Calculated properties

crystal; case; method; remark; nuclear quadrupole coupling constant C_Q of ⁶⁷Zn [MHz]; electric field gradient asymmetry parameter
amorphous InGaZnO4 (cooled at 3 K/ps); "Zn atom (neighbours O at 1.88, 1.91, 2.08 and 2.39 Å; nearest metal Zn at 3.08 Å; 2.67 Å from the defect) at interstitial H (charge +1; as a hydroxyl; nearest metals Zn at 2.6 Å, Ga at 2.6 Å, Zn at 2.7 Å, In at 2.8 Å and In at 3.2 Å)"; HSE06 on r2SCAN geometries; "such values missed their lab check; a learned potential made the glass; includes a lasting rearrangement of the glass; the sign means little, as η is near 1"; 44.2; 0.93